DFT results

## rhombohedral BaPd2Ga (R-3m)
SevenNet-l3i5 (machine-learned potential) results
cell volume per atom: 24.5 Å³/atom